Simulation summary

Rb₂IBrF₂ (space group No. 63) was studied in HSE06, where its energy of mixing ΔE_mix (reference states: RbIF and RbBrF, both in space group I4/mmm) equals -18.63 meV per atom.